TlHgInTe4 (I-4)
functional: r2SCAN+rVV10
formation energy: -0.26 eV/atom

Sn2GeO6 (P21/c), (10-3) surface
functional: r2SCAN+rVV10
surface energy: 1.62 J/m2